DFT results

r2SCAN gives tetragonal CaNi2Zn2 in I4/mmm a bare intraband plasma frequency ħω_p of 4.10 eV, a minimum unscreened plasma energy over polarizations of 3.27 eV, an energy of the lowest-lying plasmon of 11.56 eV, a quasi-static Q_LSPR (−ε1/ε2) at 633 nm of 0.69, a total solar absorptance of an opaque surface of 33 % and a T_lum (film thickness 10 nm) of 33 %.

r2SCAN+rVV10 predicts that LaYTe2 in R3m has a bare intraband plasma frequency ħω_p of 2.05 eV, a minimum unscreened plasma energy over polarizations of 1.65 eV, an energy of the lowest-lying plasmon of 14.14 eV, a quasi-static Q_LSPR (−ε1/ε2) at 633 nm of 0.19, a total solar absorptance of an opaque surface of 55 % and a T_lum (film thickness 10 nm) of 73 %.

r2SCAN predicts that orthorhombic MgRuSi in Pnma has a bare intraband plasma frequency ħω_p of 3.08 eV, a minimum unscreened plasma energy over polarizations of 2.97 eV, an energy of the lowest-lying plasmon of 19.19 eV, a quasi-static Q_LSPR (−ε1/ε2) at 633 nm of 0.21, a total solar absorptance of an opaque surface of 45 % and a T_lum (film thickness 10 nm) of 30 %.

r2SCAN gives tetragonal La2MgNi3Ga4 in P-4m2 a bare intraband plasma frequency ħω_p of 3.88 eV, a minimum unscreened plasma energy over polarizations of 2.27 eV, an energy of the lowest-lying plasmon of 13.36 eV, a quasi-static Q_LSPR (−ε1/ε2) at 633 nm of 0.46, a total solar absorptance of an opaque surface of 38 % and a T_lum (film thickness 10 nm) of 34 %.